Simulation summary

- ZrHfN2O (Cm): r²SCAN hole mass (harmonic mean over directions) 0.907 m_e
- GaInSc2S6 (R3): LDA hole mass (harmonic mean over directions) 0.810 m_e
- Al2Ga4P3Sb3 (P-4m2), uniaxially strained by +1.2% along [110]: PW91 (remark: doubtful: the gap is so narrow that the bands may be inverted) hole mass (harmonic mean over directions) 0.086 m_e
- CsLiClBr (R3m): WC hole mass (harmonic mean over directions) 1.421 m_e, elastic constant C11 16.27 GPa, elastic constant C12 19.28 GPa, elastic constant C13 14.51 GPa, elastic constant C33 43.70 GPa
- AlGaIn2S6 (P-6m2), at p = 0.5 GPa: r²SCAN (remark: doubtful) hole mass (harmonic mean over directions) 0.509 m_e
- Sn3Zr3N8 (R-3m): GLLB-SC (remark: doubtful) hole mass (harmonic mean over directions) 0.730 m_e
- InGaSSe (R3m), +1.5% uniaxial strain along [11-20]: r2SCAN+rVV10 hole mass (harmonic mean over directions) 0.307 m_e
- In2GeSiO7 (Cm): r²SCAN (remark: doubtful) hole mass (harmonic mean over directions) 1.882 m_e
- lanthanum scandate (P3m1): LDA hole mass (harmonic mean over directions) 1.900 m_e
- carbon dioxide (I-4m2): PBEsol+D3(BJ) hole mass (harmonic mean over directions) 2.086 m_e
- ordered W0.5Mo0.5Te2 (P-6m2), -2.25% biaxial (0001) strain at constant perpendicular cell length: rev-vdW-DF2 hole mass (harmonic mean over directions) 0.549 m_e, energy relative to the unstrained cell 13.67 meV/atom, mean in-plane stress, positive in tension -3.944 GPa
- HfTiO4 (Cm), +3% biaxial strain in the (010) plane: r²SCAN (remark: doubtful) hole mass (harmonic mean over directions) 4.187 m_e, energy relative to the unstrained cell 23.02 meV/atom
- GeBi2Te4, ultrathin sheet, uniaxial strain εxx = +1%, x ∥ shortest lattice vector: r²SCAN hole mass (harmonic mean over directions) 0.506 m_e, energy relative to the unstrained cell 0.500 meV/atom, uniaxial stress, positive in tension 0.774 N/m
- AlGaIn2P4 (R3m), uniaxially strained by -1.2% along [11-20]: GGA-PBE hole mass (harmonic mean over directions) 0.196 m_e, energy relative to the unstrained cell 1.100 meV/atom, uniaxial stress, positive in tension -1.225 GPa
- Al2In2P3As (R3m), biaxial ε∥ = -1.2%, (0001) plane: GGA-PBE hole mass (harmonic mean over directions) 0.221 m_e, energy relative to the unstrained cell 3.274 meV/atom, mean in-plane stress, positive in tension -1.818 GPa
- InGa2PAs2 (Imm2): GGA-PBEsol hole mass (harmonic mean over directions) 0.088 m_e, shear modulus (Hill average) 39.09 GPa, Young's modulus (Hill average) 98.56 GPa, Poisson's ratio (Hill average) 0.261, Vickers hardness (empirical estimate) 5.903 GPa
- WMoNa4O8 (F-43m), uniaxially strained by -1.2% along [110]: r²SCAN (remark: doubtful) hole mass (harmonic mean over directions) 7.351 m_e
- Zn4Se2STe (Pm), biaxial ε∥ = +0.75%, (010) plane: GGA-PBE hole mass (harmonic mean over directions) 0.244 m_e
- AlInSc2O6 (R3), biaxial ε∥ = +1%, (0001) plane: r²SCAN (remark: doubtful) hole mass (harmonic mean over directions) 1.758 m_e
- Al2GaScN4 (P-42m): LDA hole mass (harmonic mean over directions) 2.633 m_e
- Cs2BaPbCl6 (P4/mmm), at 2 GPa: GGA-PBE hole mass (harmonic mean over directions) 0.326 m_e
- Al2GeSiO7 (Cm), biaxial ε∥ = -0.5%, (001) plane: r²SCAN (remark: doubtful) hole mass (harmonic mean over directions) 1.905 m_e
- sodium bromide (Fm-3m), in the NaCl lattice: GGA-PBEsol hole mass (harmonic mean over directions) 0.798 m_e
- InScYN3 (P3m1): LDA (remark: doubtful) hole mass (harmonic mean over directions) 0.419 m_e